Simulation summary

Task: estimate the r2SCAN meta-GGA result for SrMgSnS4 (space group I-4, tetragonal).
Answer: net moment 0.0 μB/atom

Q: What does HSE06 hybrid DFT give for Ra2ZnF6 (space group Fm-3m, cubic)?
A: The net moment is 0.0 μB/atom.